DFT results

CdFeCl4 in P-42c | r2SCAN+U+rVV10 (remark: the magnetic order is undecided) | magnetic moment: 0.0 μB per atom
SrLa2Cu6 in P6/mmm | LDA | magnetic moment: 0.0 μB per atom
Li2WO4-IV in C2/c | r2SCAN | magnetic moment: 0.0 μB per atom
Bi6NpO12 in R-3 | r2SCAN (remark: the magnetic order is undecided) | magnetic moment: 0.1 μB per atom
MnCo4Ga5 in P4/mmm | r2SCAN | magnetic moment: 0.0 μB per atom
anatase TiO2 in I41/amd | HSE06 | magnetic moment: 0.0 μB per atom
BiCdS2Br in C2/m | r2SCAN+rVV10 | magnetic moment: 0.0 μB per atom
Sc5Sb2 in C2/c | r2SCAN+rVV10 | magnetic moment: 0.4 μB per atom
Sr3WO6 in P21/c | r2SCANh | magnetic moment: 0.0 μB per atom
TiVO4 in C2221 | r2SCAN+U+rVV10 | magnetic moment: 0.2 μB per atom
Cu5Sc5O13 in P1 | r2SCAN | magnetic moment: 0.0 μB per atom
Ba7MgNb16O48 in Fmm2 | r2SCANh | magnetic moment: 0.0 μB per atom
lead-tin yellow type I (Pb2SnO4) in P42/mbc | r2SCAN+rVV10 | magnetic moment: 0.0 μB per atom
RbCuO2 in Cmcm | HSE06 | magnetic moment: 0.0 μB per atom
BaB2S3O13 in Pnma | r2SCAN | magnetic moment: 0.0 μB per atom
Sm2As4O9 in P-1 | r2SCAN+rVV10 (remark: 4f moments left out) | magnetic moment: 0.0 μB per atom
Mg3SbN in Pm-3m | r2SCAN | magnetic moment: 0.0 μB per atom
ThPtAl3 in I4mm | r2SCAN | magnetic moment: 0.0 μB per atom
Cu8In7RhSe8S8 in C2 | r2SCANh | magnetic moment: 0.0 μB per atom
Li4CrO5 in P-1 | r2SCAN | magnetic moment: 0.0 μB per atom
PbHg7Zn8S16 in P1 | r2SCANh | magnetic moment: 0.0 μB per atom
Bi4Se3S3 in Pmc21 | r2SCAN+rVV10 | magnetic moment: 0.0 μB per atom
Li2In3SbO8 in P4332 | r2SCAN | magnetic moment: 0.0 μB per atom
MnWO4 in P2/c | r2SCAN+rVV10 | magnetic moment: 0.0 μB per atom
MgSnF6 in R-3 | r2SCAN+rVV10 | magnetic moment: 0.0 μB per atom
ErAu2 in I4/mmm | r2SCAN (remark: 4f moments left out) | magnetic moment: 0.0 μB per atom
V2FeB2 in P4/mbm | r2SCAN | magnetic moment: 0.0 μB per atom
PbW17Se36 in P-6m2 | r2SCAN+rVV10 (remark: the magnetic order is undecided) | magnetic moment: 0.0 μB per atom
Ta3GaC in Cmcm | r2SCAN | magnetic moment: 0.0 μB per atom
Cs3AcF6 in P21/c | r2SCAN | magnetic moment: 0.0 μB per atom
Nb3Be2B4 in Cmmm | r2SCAN | magnetic moment: 0.0 μB per atom
KRhSn in P4/nmm | r2SCAN | magnetic moment: 0.0 μB per atom